Sc8Ru2Al (space group Cm, No. 8), Zr atom occupying a Sc lattice site (Zr_Sc) (5-fold site), sublattice concentration 1/24 / PBEsol / density of states within about 0.4 eV of the Fermi level: 0.908 states/eV per atom